Computed values

tetragonal LiGaO2 [I-42d, no. 122], neutral lithium vacancy (VLi), 32 atoms per supercell, pure elements as reference; MACE-MPA-0+D3(BJ) (machine-learned potential); formation energy: 4.7 eV
RuPt2CuAl2 [P-4m2], neutral Al vacancy (site 2 of 2), 24-atom cell, from the pure elements; r²SCAN; formation energy: 3.6 eV
orthorhombic V12Al3Sn [Pmmm, no. 47], neutral aluminum vacancy (Vac_{Al}) (site 1 of 2), 32 atoms per supercell, pure elements as reference; PET-OMat-S (machine-learned potential); formation energy: 3.1 eV
NbVP [P31m], neutral Nb-on-V antisite, 27-atom cell, from the pure elements; PBEsol; formation energy: 0.7 eV